DFT results

When monoclinic ZnMg3CdSTe4 (No. 8) is calculated with DFT-HSE06, the computed energy gap is 2.3 eV.
We ran rev-vdW-DF2 on rhombohedral ReNaCl6 (No. 148) and found that its computed energy gap is 0.0 eV.
We ran DFT-PBEsol on orthorhombic Ga3PdSr2 (No. 25) (remark: doubtful: it relaxed to a cell whose proportions differ from the given one's by over 8%) and found that its computed energy gap is 0.0 eV.
We ran DFT-HSE06 on trigonal Bi2CaO6 (No. 162) (on the lattice of SrBi2O6) and found that its computed energy gap is 2.5 eV.
When trigonal Zr3SnSTe7 (No. 156) is calculated with DFT (LDA), the computed energy gap is 0.0 eV.
We ran DFT-HSE06 on monoclinic Mg2BN2Br (No. 15) (at 4 GPa) and found that its computed energy gap is 4.8 eV.
When monoclinic Bi3Y3La3Te2Se (No. 8) (at 2 GPa) is calculated with r2SCAN+SOC, the computed energy gap is 0.0 eV.
When tetragonal SnHf2SiO8 (No. 119) is calculated with HSEsol, the computed energy gap is 5.2 eV.
We ran DFT-HSE06 on rhombohedral AlNiO3 (No. 148) and found that its computed energy gap is 0.0 eV.
When ZrGe2O6 (P-31m) is calculated with DFT-HSE06, the computed energy gap is 5.3 eV.
When anatase-type TaNO (-1.5% biaxial strain in the (001) plane) is calculated with DFT (LDA), the computed energy gap is 1.5 eV. As measured, unstrained TaNO (P21/c) has a band gap of 2.4 eV (powder, metal-loaded photocatalyst).
We ran DFT-HSE06 on hexagonal PtRhZr (No. 194) (on the lattice of TiRhPt) and found that its computed energy gap is 0.0 eV.
When orthorhombic PbZnGeO4 (No. 26) is calculated with DFT-HSE06 (remark: doubtful), the computed energy gap is 0.3 eV.
We ran DD-RSH-CAM on OsP4 (C2221) (on the lattice of FeP4) and found that its computed energy gap is 1.0 eV. When unstrained OsP4 (r, CdP4 type, P21/c) is measured, the band gap is 0.4 eV (powder, 300 to 500 K, thermal gap, twice the resistivity activation energy, resistivity vs temperature).
We ran HISS on orthorhombic AlCuPtAg (No. 47) and found that its computed energy gap is 0.0 eV.
When triclinic C2BrNO (No. 2) (at 4.5 GPa) is calculated with r2SCAN+rVV10, the computed energy gap is 2.7 eV.